DFT results

With HSE06, we obtain for H interstitial near the nitrided SiO2/4H-SiC interface on the polar faces (in a-SiO2 at a distance of 1.9 Å from interface 1, where the 4H-SiC (0001) Si face meets nitrided SiO2, attached to 1 N when q = +1 and 1 Si when q = -1) (remark: one site in one model; this method missed its lab check) a transition level above valence band of 4H-SiC (+1/-1) of 2.30 eV, a transition level below conduction band of 4H-SiC (+1/-1) of 0.84 eV, a transition level above valence band of amorphous SiO2 (+1/-1) of 4.84 eV and a transition level below conduction band of amorphous SiO2 (+1/-1) of 2.63 eV.